TASK run on defect complex V_O + 2 H near the heterointerface of an amorphous Al₂O₃ film on amorphous InGaZn₄O₇, depth in a-Al₂O₃ = 1.9 Å, relative to interface 1 (remark: one site in one model; shallow levels aren't counted; the passivant doesn't stay bonded at the defect; its depth differs with its charge) finished: thermodynamically stable charge state with E_F at the valence band maximum of amorphous InGaZn₄O₇ = 4 e, stable charge state at the CBM of amorphous InGaZn₄O₇ = 2 e
TASK run on O-vacancy complex with 2 N in place of 2 neighboring O, near the interface between amorphous HfO₂ and the amorphous InGaZn₄O₇ beneath it, depth in a-HfO₂ = 0.2 Å, relative to interface 1 (remark: one site in one model; shallow levels aren't counted; the defect moves or rebonds away from this site) finished: thermodynamically stable charge state with E_F at the valence band maximum of amorphous InGaZn₄O₇ = 4 e, stable charge state at the CBM of amorphous InGaZn₄O₇ = 0.00 e